With GGA-PBE, we obtain for KLaIr4Ga4 (P4/mmm) a magnetic moment per atom of 0.0 μB/atom. Calculations on Rb2Cu9S6 (P-3m1) with r²SCAN yield a magnetic moment per atom of 0.0 μB/atom.